## melt-quenched amorphous (ZnO)0.69(Ga2O3)0.19(SiO2)0.119
r2SCAN+rVV10 results
remark: a learned potential made the glass
ε∞: 3.59
static permittivity εs: 10.7

## melt-quenched amorphous O66.67Ti33.33, V_Ti defect, mean across sites
HSE06 results
remark: this method missed its lab check; a learned potential made the glass
vertical trap level above the valence band edge for q = -3 → -4: 3.31 eV
vertical defect level below Ec, charge state -3 to -4: 0.93 eV